Calculated properties

Formula  Symmetry  System  Theory  Remark  Result
amorphous mixed oxide of indium, gallium and zinc in the atomic proportions 1:3:6  -  Ga atom (bonded to 4 O; 2.76 Å from the defect) at an O vacancy (charge +2; the missing O was bonded to 1 Ga and 3 Zn; nearest metals Zn at 2.3 Å, Zn at 2.5 Å, Zn at 2.6 Å, Ga at 2.8 Å and Zn at 3.2 Å)  r²SCAN  not checked against measurements; a learned potential made the glass; includes a lasting rearrangement of the glass; without the cell's charged background, about 0.2 eV higher per unit of positive charge; with the core hole its sign may differ  initial-state Ga 1s core-level binding energy shift relative to the Ga average in the defect-free film -0.14 eV; defect-induced initial-state shift in the Ga 1s binding energy of the same atom 0.14 eV
otherwise H-covered Ge(001) with a (2×1) reconstruction  -  reaction GeH2* → Ge* + H2(g) (elimination from an adsorbed fragment; the group's H leaves with one of its own H atoms) bridging the two atoms of one dimer (Ge and Ge), 2.56 nm² cell  RPBE//r2SCAN+rVV10  not checked against measurements; the surface rearranged as it relaxed  reaction energy ΔEr to the isolated products 0.28 eV; reaction energy, final state = products on the surface before desorption 0.30 eV; desorption energy of the gaseous product -0.01 eV
Hf2Si2O5N2 (amorphous)  -  reaction Si-N + HBr → Si-Br + H-N of one molecule with one Si-N bond, at one 1.78 Å bond picked for a low transition state, with the attacked Si bonded to 2 O and 2 N, and the leaving N to 1 Si and 3 Hf at angles of 98°, 112° and 136° to the bond  PBE0-D3(BJ) on r2SCAN+rVV10 geometries  the same calculation in r2SCAN+rVV10 missed its lab check on reaction energies; a learned potential made the glass; other bonds change too; the search is unsure in glasses with a metal  ΔrE relative to the infinitely separated molecule and glass, negative if exoergic -0.10 eV
amorphous Al2O3 on an amorphous InGaZnO4 substrate  -  Ga atom (bonded to 3 O at 1.80 to 1.94 Å and 1 N at 1.85 Å; bonded to the added N; 0.7 Å into the amorphous InGaZnO4 from the interface) at an O vacancy with 2 N in place of 2 O beside it (charge +2; 0.8 Å into the amorphous InGaZnO4 from the interface) in a stack  r2SCAN ΔSCF on HSE06 geometries  atoms' shifts narrowly missed their lab check; one small model of the interface; includes a wider rearrangement of the stack  Ga 2p chemical shift relative to the same atom in the absence of the defect 0.72 eV
the Σ75 (7-51)[11-2] symmetric tilt grain boundary in rock-salt TaC  -  -  r2SCAN + Landauer transport  this method missed its lab check on pure metals' clean boundaries; a lower structure may exist; may not be converged  specific resistance 1.45 fΩ m²; mean probability of electron backscattering at the interface 61.0 %; G/A (Landauer) 0.4215 ×10¹⁵ S/m²
single Ir adatom at a triangular-microfacet step edge (B step) on the (0001) face of Ru  -  -  transition-state theory on r2SCAN+rVV10 with PBEsol's prefactor  this method missed its lab check on barriers; the program warned about an electronic state; the slab's magnetism may be an artefact  single-path rate of adatom descent at the step via the hopping mechanism at 25 °C 22000 s⁻¹
bare, unpassivated (10-10) AlN  -  Ga atom (in C4H10Ga; bonded to 2 C, and to 2 N and Al of the surface) of reacted GaEt3 (split into C4H10Ga (on Al and N) and C2H5 (on Al)), coverage 1.08 per nm²  PBEsol ΔSCF on r2SCAN+rVV10 geometries  its lab check passed, but had no case like this; its calibration, in a metal, may not carry over; other products may be lower  Ga 2p3/2 core ionization energy (relative to the vacuum level of the surface with no adsorbate, calibrated using one experimental peak) 1121.98 eV
BiSbTe3  #10  gallium replacing bismuth (Ga_Bi), an ordered alloy  HSE  -  d_min(Ga–Te), q = 0 2.67 Å; off-center displacement of Ga (charge state 0) 0.62 Å; d_min(Ga–Te), q = -2 3.02 Å; off-center displacement of Ga (charge state -2) 0.04 Å
gas-phase dissociation AsH(NEt2)2⁺ → As(NEt2)2 + H⁺  -  -  ωB97M-V//ωB97X-D3(BJ)  not checked against measurements  dissociation energy (T = 0 K) 9.15 eV
polar Pca2₁ HfO2 containing La on 12.5% of cation sites together with compensating O-site vacancies on 3.12% of O sites  -  clamped to the polar phase's (001) plane at 0% biaxial strain, in its own lowest orientation, one quasi-random Hf28La4O62 cell  r2SCAN+rVV10  not checked against measurements  smallest pseudocubic lattice constant 5.094 Å; intermediate pseudo-cubic cell parameter 5.143 Å; largest pseudocubic lattice parameter 5.269 Å
TaN  P-62m  cleavage on the (10-11) plane, ε-phase structure, cut between atomic planes 0.53 Å apart, with N outermost on both sides  r²SCAN  r2SCAN probably overstates the clean faces' magnetism  decohesion energy without relaxation at a separation of 1.4 Å beyond the equilibrium interplanar spacing 4.825 J/m²; decohesion energy without relaxation at a separation of 1.9 Å beyond the equilibrium interplanar spacing 5.365 J/m²; decohesion energy without relaxation at a separation of 2.6 Å beyond the equilibrium interplanar spacing 5.677 J/m²; decohesion energy without relaxation at a separation of 3.6 Å beyond the equilibrium interplanar spacing 5.822 J/m²; unrelaxed cleavage energy at full separation 5.861 J/m²
AlN (P63mc) with S on 1.39% of the N sites (6.7×10²⁰ cm⁻³)  -  periodic array of neutral dopants, at the undoped r2SCAN lattice, site symmetry m  r²SCAN  not checked against measurements  mean linear eigenstrain of the cell 0.324 %; relative change in lattice parameter c on relaxing the cell 0.445 %; basal-plane strain upon cell relaxation 0.264 %; lattice strain Δa/a0 normalised by the number of dopant atoms per unit volume 4.86 Å3; theoretical change in Eg due only to the lattice strain from the dopants -0.079 eV
gas-phase proton-transfer reaction Pt(CH3)2(CO)2 + N2H4 → Pt(NH2NH)(CH3)(CO)2 + CH4  -  -  ωB97M-V//ωB97X-D3(BJ)  -  Eckart tunnelling factor κ at 100 °C for the highest TS 9.5; Eckart tunnelling factor κ at 200 °C for the highest TS 3.2; Eckart tunnelling factor κ at 300 °C for the highest TS 2.1; Eckart tunnelling factor κ at 400 °C for the highest TS 1.7
divanadium nitride  #162  vacancy-assisted rhenium migration, on V's site, paired with a vacancy of V  r²SCAN  not checked against measurements; activation energies built on it missed their lab check  activation energy for migration within the (001) plane 3.41 eV; upper bound on the migration barrier for three-dimensional diffusion 3.45 eV; highest saddle-point energy for solute jumps, relative to the most stable solute–vacancy pair 3.41 eV
Cr at the Ir/TiN coincidence phase boundary with (111) planes facing each other and Ti-terminated TiN  -  one solute atom per 1.02 nm², matched at 16:13 surface cells, rotated by 13.9°, TiN strained by 0.8% and 0.8%  r²SCAN  not checked against measurements; an idealized interface, with no sites tried inside the TiN; the conductor would break within itself first  free-surface segregation energy, solute on the TiN fracture surface, referenced to a substitutional site in bulk iridium (negative if bound) 1.54 eV
gas-phase dissociative electron attachment e⁻ + InCl(OtBu) → InCl + OtBu⁻  -  -  CCSD(T)//ωB97X-D3(BJ)  not checked against measurements  thermodynamic energy threshold E_thr at 0 K -0.68 eV
β-Si3N4(0001) surface terminated with 6.0 NH2 and 6.0 NH per nm²  -  band of the C-C stretch of CH3 bonded to C (mixed with the C-C stretch of C bonded to three C and Ru; the lower in wavenumber of 2 such; one mode per cell) at the reacting site after the step Ru(dmbd)(CO)3 → Ru(dmbd)(CO)2* + CO (dmbd = 2,3-dimethylbutadiene), 1.5 nm² cell  GGA-PBEsol  not checked against measurements; the product may have lower forms  IIR per cell (E ⊥ surface) 2.9 km/mol
Al–N bond breaking in Al(NH2)2(NH3)-NHAl(NH2)2(NH3) (AlN model cluster) by H2O2(aq) with its O–O bond retained  -  3 further explicit waters, etchant at 1 mol/L, a path on which the metal first binds the new group  ωB97M-V/C-PCM//B3LYP-D4  this method missed its lab check; the change with temperature is unreliable; the metal has fewer neighbors than in many solids, so may react far more easily than its film; the metal may hold too few waters; ωB97M-V's barriers on metals are below measured ones; forms with a further bridge, which can be much lower, were left out  log10 of the pseudo-first-order Eyring rate constant per bond in s⁻¹ at 80 °C and 1 mol/L etchant 6.7
amorphous mixed oxide of indium, gallium and zinc in the atomic proportions 3:2:1  -  O atom (bonded to 2 In and 1 Ga; 3.30 Å from the defect) at interstitial H (charge -1; as H on metal; nearest metals Ga at 1.6 Å, Ga at 2.9 Å, In at 3.0 Å, Zn at 3.5 Å and Ga at 3.5 Å)  r²SCAN  such values missed their lab check; a learned potential made the glass; usually not the lowest form at this charge  ¹⁷O quadrupolar coupling constant C_Q 5.96 MHz; asymmetry ηQ of the quadrupole coupling tensor 0.42
3C-carborundum  #216  boron replacing carbon neighboring boron replacing carbon (B_C–B_C), 3C polytype, charge -1, spin 1/2, about C2v symmetry, nucleus: Si with 3 C at 1.89 to 1.90 Å and 1 B at 1.92 Å, 1.92 Å from the atom with the most spin, mean of 4 alike  HSE  -  ∫(ρ↑ − ρ↓) dV over the atom's Voronoi cell 0.002 electrons; s-projected spin magnetization within the atom's PAW sphere -0.002 electrons; p contribution to the site's PAW-sphere spin magnetisation -0.004 electrons; atomic d spin population ρd (PAW sphere) 0.004 electrons
a shorted capacitor of polar (Pca21) Hf0.5Zr0.5O2 (111) between Ru(0001) electrodes  -  6 cation planes thick, ordered alloy, hcp Ru strained to fit the film, abrupt single-domain model, polarization counted from cubic fluorite, with Al in place of the metal of the electrode's first plane at its top interface, polarized away from the top interface  LDA on r2SCAN+rVV10 geometries  not checked against measurements  through-thickness electric field in the film (positive along P, negative against it) 5.6 MV/cm
the reaction Si2H6* → 2 SiH3* on Ru/Si-terminated CsCl-type RuSi(110) precovered with 6.2 CO per nm²  -  0.97 nm² cell  harmonic transition-state theory on optB88-vdW//rev-vdW-DF2  the same calculation in rev-vdW-DF2 missed its lab check on clean surfaces' barriers; an adsorbate has partly split; an adsorbed state may be short-lived; it may split as it lands  log10 kf(200 °C) in s⁻¹ 6.5; log10 kf(300 °C) in s⁻¹ 7.6; log10 kf(400 °C) in s⁻¹ 8.4
bare MgO(100)  -  ordered monolayer of the sulfonic acid C6H6O3S (R-SO3H → RSO3* + H*, R = phenyl, H* on a surface anion), 3.79 molecules per nm², 2 per cell  r2SCAN+rVV10 on rev-vdW-DF2 geometries  this kind of calculation missed its lab check; such changes were mostly too negative  coating-induced work function change Δφ from the vacuum level shift under flat-band conditions -0.19 eV
thermal ALD of Rh on Rh(111) from Rh(Me-amd)(CO)2, then N2H4  -  doses: 10 Pa for 2 s then 100 Pa for 10 s, with 5 s purges, Me-amd: N,N'-dimethylacetamidinate  a mean-field microkinetic model on optB88-vdW//rev-vdW-DF2 (worse than guessing on published processes)  this model missed its lab check; the model has no sink for the precursor's carbon, so any that stays limits growth; no growth of Rh, with solid C favoured; that may be false, as this functional puts deposition too far uphill  net GPC (Rh, 100 °C) 0.00 atoms/nm²; net GPC (Rh, 200 °C) 0.0094 atoms/nm²